| Compound | System | Theory | Remark | Result |
|---|---|---|---|---|
| initially bare Si(111), with adatoms and rest atoms (2×2), after adsorbing 2.6 I per nm² | reaction HI(g) → I(surface) + 1/2 H2(g), 1.53 nm² cell | rev-vdW-DF2//r2SCAN+rVV10 | r2SCAN+rVV10 missed its lab check on metals; a rebuilt layer, which a real surface needn't reach | ΔE$_r$ averaged over coverage from 0 to this value -1.88 eV |
| initially clean TiO$_2$-ended tetragonal SrTiO$_3$(001) slab in which 2.5 O nm⁻² have each been replaced by 2 F | reaction O(surface) + 2 HF(g) → 2 F(surface) + H2O(g), cell area 1.21 nm² | HSE06//r2SCAN+rVV10 | not checked against measurements | ΔE$_r$ averaged over coverage from 0 to this value -2.38 eV; average reaction energy from 0.8 per nm² to this coverage -2.33 eV |
| initially clean α-Al$_2$O$_3$(1$\bar{1}$02) surface with 1.6 O atoms per nm² each replaced by 2 Br | reaction O(surface) + 2 HBr(g) → 2 Br(surface) + H2O(g), cell area 1.22 nm² | r2SCAN+rVV10 | not checked against measurements; a rebuilt layer, which a real surface needn't reach | ΔE$_r$ averaged over coverage from 0 to this value -1.30 eV; average reaction energy from 0.8 per nm² to this coverage -1.45 eV |